Calculated properties

formula & symmetry & case & method & surface energy σ [J m⁻²] \\
\hline
Fe5Pt2Pd2Ni & P4mm & (110) surface, 7.5 Å film & EAM (force field) & 2.1 \\
(100)-oriented RbTl$_{2}$F$_{7}$ surface & #65 & 6.9 Å film & PET-MAD-S 1.6 (machine-learned potential) & 0.4 \\